formula & symmetry & case & method & result \\
\hline
intermetallic Mn$_3$Pt & P6$_3$/mmc & - & r2SCAN & magnetization M 0.92 μB/atom \\
barium copper tin selenide Ba$_3$Cu$_2$Sn$_2$Se$_8$ & Fdd2 & - & HSE06 & computed E$_g$ 2.15 eV \\
Nb$_2$BN & Cmcm & spin-orbit: if heavy & r2SCAN & logarithmic moment ω$_{log}$ of the Eliashberg spectral function at the r2SCAN level, after any spin-orbit correction 24.7 meV; clean-limit London penetration depth (r2SCAN, with any spin-orbit correction) 52 nm; clean-limit coherence length (r2SCAN, with any SOC correction) 149 nm; r2SCAN pairing gap variation over the Fermi surface, with spin-orbit correction if any 233 %; r2SCAN λ⟨ω²⟩ with spin-orbit correction where applied 726 meV² \\
intermetallic BaPt & Fm$\bar{3}$m & - & HSE06 & high-frequency relative permittivity 13.14; lowest optical phonon frequency at Γ 69 cm^-1; ω$_{max}$(Γ) with LO–TO splitting 101 cm^-1 \\
HfTa3O6 & R-3 & temperature: 300 & r2SCAN & c-axis lattice thermal conductivity at 300 K from the Boltzmann transport equation with r2SCAN 14.48 W/(m·K); κ$_{lat}$/α$_{linear}$ (r2SCAN, 300 K) 3.87 MW/m \\
Co13Al11 & P4/mmm & - & r2SCAN & compression modulus 184 GPa \\
beryllium nickel oxide Be$_2$NiO$_3$ & Cmc2$_1$ & - & Boltzmann equation in r2SCAN & relative coherence contribution to the lattice thermal conductivity at 300 K (BTE, r2SCAN) 2.74 %; r2SCAN Boltzmann-equation mean phonon linewidth relative to frequency at 300 K 1.29 % \\
Tl$_2$NiAs$_4$Se$_8$ & P$\bar{1}$ & - & HSE06 & computed direct band gap 1.70 eV; computed E$_{gap}$ with SO coupling 1.41 eV \\
Na$_2$Mo$_2$O$_7$ (disodium dimolybdate) & C2/m & - & HSE06 & magnetization M 0.00 μB/atom \\
silver magnesium tin sulfide Ag$_2$MgSnS$_4$ & I$\bar{4}$ & temperature: 300 & r2SCAN+rVV10 & lattice thermal conductivity along the most conductive direction at 300 K (BTE, r2SCAN) 0.62 W/(m·K); average lattice thermal conductivity κ$_L$ at 300 K without isotope scattering (Boltzmann transport equation, r2SCAN) 0.60 W/(m·K); relative weight of four-phonon processes in the scattering of heat-conducting phonons at 300 K from r2SCAN with van der Waals interactions 40 %; MFP below which phonons contribute 50% of κ$_{lat}$ at 300 K (r²SCAN, BTE) 7.9 nm; BTE-calculated LTC along the a axis at 300 K using r2SCAN 0.62 W/(m·K); κ$_{lat}$,b (300 K, BTE, r2SCAN) 0.62 W/(m·K) \\
SrZrSe$_3$ (strontium zirconium selenide) & Pnma & - & r2SCAN+rVV10 & magnetization M 0.00 μB/atom \\
Al$_4$(P$_2$S$_6$)$_3$ & C2 & - & HSE06+D3 & computed E$_g$ 3.16 eV \\